DFT results

According to GLLB-SC, BaZrO2Cl2 [P4mm] (at 8 GPa) (remark: doubtful) has a hole mass (harmonic mean over directions) of 1.956 m_e.